DFT results

compound, space group, theory, atomic volume [Å³ per atom]
C26H32N2, P-1, r²SCAN+rVV10, 8
Cs3Gd2Cl9, R-3c, r²SCAN+rVV10, 32
monoclinic Sc4CoIr, C2/c, DFT-r2SCAN, 20
Hf3Fe2Ni, P4/mmm, DFT-r2SCAN, 16
LiFeV(PO4)2F2, P1, r²SCAN+U, 11
tetragonal Zr3Tc2Al, P4/mmm, DFT-r2SCAN, 18
hexagonal LaTiB4, P6/mmm, DFT-r2SCAN, 11
tetragonal Y2CuZn7, P-4m2, DFT-r2SCAN, 17